Calculated properties

According to DFT-PBEsol, nitrogen-site boron (BN) in zincblende HfN (1 in every 16 substituted) has a substitutional energy of 2.90 eV.